## monoclinic Hf$_3$ZrSe$_8$ (P2/m), sheet, 1 layer
rev-vdW-DF2 results
conduction band minimum below the vacuum level: 5.26 eV